Calculated properties

We ran TM on substitutional bismuth on the silicon site (Bi_Si) (next to 6 Ti) in Ti5WC4Si2 (space group #156) (on 1 of 8 sublattice sites) and found that its density of states within about 0.4 eV of the Fermi level is 0.317 states/eV per atom.